Computed values

| formula | space group | method | ΔE$_f$ [eV/atom] |
|---|---|---|---|
| orthorhombic Nb$_2$Ta$_4$Ca$_3$O$_{12}$ | Pmm2, No. 25 | r2SCAN meta-GGA | -2.91 |